DFT results

## Ag2BiGaSe4 (I-4), on the lattice of Ag2InGaSe4
r²SCAN results
remark: without LO-TO splitting
top optical phonon: 251 cm-1

## CrIr3 (Pm-3m), -0.75% isotropic strain within the (110) plane
PBEsol results
density of states within about 0.2 eV of the Fermi level: 0.704 states/eV per atom
mean Fermi velocity: 5.674 10⁵ m/s
spin polarisation near the Fermi level: 39.94 %
largest spin moment on one atom: 1.599 μB
energy relative to the unstrained cell: 3.845 meV/atom
mean in-plane stress, positive in tension: -6.152 GPa

## dizinc stannate (I-42m)
SevenNet-0+D3(BJ) (machine-learned potential) results
volume: 14.6 Å³/atom

## lithium strontium orthosilicate (I-42m)
optB88-vdW results
energy of formation: -2.95 eV/atom

## ordered Sn0.375Si0.125Ge0.5 (Cm)
PET-OMAD-S (machine-learned potential) results
volume: 26.7 Å³/atom

## Al5N2P2Sb (R3m), uniaxial [11-20] strain of +2.25%
HSE12s results
calculated band gap: 0.00 eV

## ScZn2SbSO5 (P1)
PBEsol results
hole mass (harmonic mean over directions): 1.170 m_e
shear modulus (Hill average): 62.84 GPa
Young's modulus (Hill average): 165.3 GPa
highest zone-centre vibration of the computed cell: 644.7 cm⁻¹
energy of mixing from ScZn2SbO6 and ScZn2SbS6 in the R3 structure: 49.94 meV/atom
Poisson's ratio (Hill average): 0.316

## Ir2PdAl3 (P4/mmm), lattice fixed to that of Ir2PdGa3
r²SCAN results
resistivity times mean free path, ρλ (along c): 12.80 10⁻¹⁶ Ω m²

## SrRhSi3 (I4mm)
r2SCAN+SOC results
volume: 18.1 Å³/atom

## Ag3TaSSe3 (R3m)
HSE06 results
calculated smallest direct gap: 3.032 eV
hole mass (harmonic mean over directions): 0.667 m_e

## TiVS4 (P2/m)
PBEsol+DMFT results
calculated band gap: 0.00 eV

## HgZn4SeTe4 (Cm), +0.75% biaxial strain in the (001) plane
PBEsol results
energy relative to the unstrained cell: 0.643 meV/atom
mean in-plane stress, positive in tension: 0.489 GPa

## RbMg4Sb3 (P4/mmm), P = 2 GPa
PBEsol results
remark: doubtful
static permittivity: 14.7

## Hg3PbS3Te (Pmn2_1)
PBEsol results
calculated smallest direct gap: 0.647 eV

## BeZnCd4S6 (Cm)
rSCAN results
remark: doubtful: it includes the strain energy of another functional's geometry
energy of mixing from BeCd2S3 and ZnCd2S3 in the Cmc21 structure: 3.706 meV/atom

## BaCoIn3 (Pm-3m)
SOGGA results
shear modulus (Hill average): 37.58 GPa
Young's modulus (Hill average): 94.70 GPa
elastic constant C11: 158.6 GPa
elastic constant C12: 19.31 GPa
elastic constant C44: 24.22 GPa
Poisson's ratio (Hill average): 0.260